DFT results

compound; symmetry; case; theory; remark; γ_surf [J/m²]; experiment
PdAgF4; P21/c; (001) surface, 8.4 Å film; WC; doubtful: it includes the strain energy of another functional's geometry; 0.43; -
CaGa4; C2/m; (010) surface, 12.1 Å film; r2SCAN+SOC; doubtful: it includes the strain energy of another functional's geometry; 0.95; -
monoclinic sodium gold iodide (NaAuI3); C2/m; (100)-oriented surface, film 11.0 angstroms in thickness; PET-MAD-S 1.6+D3(BJ) (machine-learned potential); -; 0.18; -
orthorhombic distrontium silicate (010) surface; Fddd; film 5.1 angstroms in thickness; rigid-ion Morse (force field); -; 0.69; -
HfNi4P2; P42/mnm; (001) surface, 8.8 Å film; vdW-DF3-opt1; doubtful: it includes the strain energy of another functional's geometry; 2.27; -
tetragonal intermetallic TiAgAl2 (110) surface; P4mm; film 8.4 angstroms in thickness; DFT (r2SCAN); -; 1.32; -
Al2CO; I-42d; (110) surface, 7.8 Å film; hybrid DFT (HSE06); -; 2.02; -
rhombohedral intermetallic CoPd3Ni3 (11-20) surface; R3m; film 6.5 angstroms in thickness; DFT (PBEsol); -; 2.09; -
BaMg2Si2; I4/mmm; (100) surface, 9.2 Å film; DFT (PBEsol); -; 0.94; -
orthorhombic intermetallic BaZnGa (010) surface; Pnma; film 7.3 angstroms in thickness; hybrid DFT (HSE06); doubtful: it includes the strain energy of another functional's geometry; 0.59; -
tetragonal Zr2N2O (101) surface; I4/mmm; film 3.8 angstroms in thickness; hybrid DFT (HSE06); -; 0.95; -
tetragonal intermetallic Mg5Zr4 (101) surface; I4/mmm; film 7.6 angstroms in thickness; hybrid DFT (HSE06); doubtful: it includes the strain energy of another functional's geometry; 1.44; -
orthorhombic niobium nickel arsenide (NbNiAs); Pnma; (001)-oriented surface, film 10.8 angstroms in thickness; BLYP; doubtful: it includes the strain energy of another functional's geometry; 1.03; -
tetragonal palladium copper antimonide (Pd5Cu2Sb); I4/mmm; (100)-oriented surface, film 4.0 angstroms in thickness; SevenNet-0 (machine-learned potential); -; 1.18; -
tetragonal HfAsP (100) surface; P4/nmm; film 7.2 angstroms in thickness; SevenNet-l3i5 (machine-learned potential); -; 1.49; -
W; Pm-3n; (110) surface, 15.1 Å film; rev-vdW-DF2; doubtful: it includes the strain energy of another functional's geometry; 3.98; W (Im-3m): mean surface energy = 2.8 J/m² (crystal-vapor)
tetragonal intermetallic SrCa2Au (110) surface; P4mm; film 10.6 angstroms in thickness; hybrid DFT (HSE06); doubtful: it includes the strain energy of another functional's geometry; 0.46; -
hexagonal intermetallic TbGa2 (11-20) surface; P6/mmm; film 4.2 angstroms in thickness; MACE-MPA-0 (machine-learned potential); -; 1.11; -
Ga5PSb4; Imm2; (100) surface, 4.2 Å film; DFT (LDA); doubtful: it includes the strain energy of another functional's geometry; 0.57; -
tetragonal thorium palladium germanide (ThPd2Ge2); I4/mmm; (100)-oriented surface, film 8.5 angstroms in thickness; MS-PBEl; doubtful: it includes the strain energy of another functional's geometry; 1.51; -
Ra2CaSeO6; Fm-3m; (110) surface, 8.8 Å film; DFT (PBEsol); -; 1.15; -
tetragonal cesium ytterbium chloride (Cs2YbCl4); I4/mmm; (100)-oriented surface, film 10.6 angstroms in thickness; DFT (r2SCAN); -; 0.21; -
Zr3Ta2AlC2; P3m1; (11-20) surface, 4.7 Å film; SevenNet-0 (machine-learned potential); -; 2.04; -
orthorhombic titanium cobalt nickel silicide (Ti2CoNiSi2); Pmc2_1; (010)-oriented surface, film 20.7 angstroms in thickness; MACE-MPA-0 (machine-learned potential); -; 2.57; -
orthorhombic copper nickel oxide (Cu2NiO3); Pmmn; (010)-oriented surface, film 18.7 angstroms in thickness; PBEsol+SOC; not the ground state; 1.00; -
YAuSi; P-62m; (10-10) surface, 18.0 Å film; hybrid DFT (HSE06); doubtful: it includes the strain energy of another functional's geometry; 1.61; -
AuCoS2; P2/c; (010) surface, 9.9 Å film; r2SCAN+rVV10; -; 0.93; -
L12 ZrPt3; Pm-3m; (111) surface, 6.9 Å film; DFT (r2SCAN); -; 1.95; -
monoclinic calcium gallium iodide (CaGaI3); C2/m; (110)-oriented surface, film 12.9 angstroms in thickness; DFT (PBEsol); -; 0.19; -
hexagonal intermetallic CaY3 (11-20) surface; P-6m2; film 5.4 angstroms in thickness; hybrid DFT (HSE06); doubtful: it includes the strain energy of another functional's geometry; 0.86; -
tetragonal intermetallic Ti5Ru4Ga (110) surface; P4/mmm; film 4.3 angstroms in thickness; PET-OMat-S (machine-learned potential); -; 2.04; -
clinopyroxene NaScGe2O6 (001) surface; -; film 8.0 angstroms in thickness; HISS; doubtful: it includes the strain energy of another functional's geometry; 1.30; -